DFT results

PBEsol (partly with r2SCAN force constants) + T-matrix and Boltzmann transport gives a Zn-for-C substitution in 4H-carborundum (4H, C(h) site, neutral charge state, 2 unpaired electrons, defect concentration 1×10²⁰ cm⁻³, directionally averaged) (remark: the same calculation in r2SCAN missed its lab check; leaves out scattering by the defect's spin or reorientation; may not be converged in the phonon mesh; from a small supercell, whose images affect the defect strongly; sensitive to a small gap between the defect's levels) a drop in κ_lat at T = 300 K of 72 % and a defect-induced thermal resistivity at 300 K of 6.2 m K/kW.